DFT results

Crystal & Symmetry & Method & Result \\
\hline
SnSi$_5$ & P3m1 & GFN1-xTB (tight binding) & stiffness matrix element C44 30.31 GPa; polycrystalline Poisson's ratio ν (Hill average) 0.301; hardness (Vickers, empirical estimate) 5.262 GPa; v$_L$ (polycrystal) 6.322 km s⁻¹; transverse elastic wave velocity in the polycrystal 3.372 km s⁻¹; Debye temperature (elastic) 392.1 K \\
Cd$_5$SSe$_2$Te$_2$ & R3m & Stillinger-Weber (force field) & stiffness matrix element C44 24.74 GPa \\